First-principles data

Crystal & Space group & Theory & Volume-normalised absorption cross-section of a small spherical particle in water over 400–700 nm [μm²/μm³] & Volume-normalised absorption cross-section of a small spherical particle in water over 700–1350 nm [μm²/μm³] \\
\hline
La4Ni3Au & Pmm2 & r²SCAN & 17 & 6.0 \\